DFT results

amorphous SiO2 with 4.1 OH per nm², inhibitor layer of CF3C2H4SH (bound by CF3C2H4SH + OH* → C3H4SF3* + H2O), 1.45 nm² cell
functional: r²SCAN+rVV10
remark: this method missed its lab check on layers' densities and losses; one patch of a glass that a learned potential made; the full layer is unfavourable at 200 °C and 100 Pa; the slab has a lower form; this layer may not form
number of molecules per unit area at saturation (until sites run out or further molecules gain over 0.6 eV less than the first): 3.4 molecules per nm²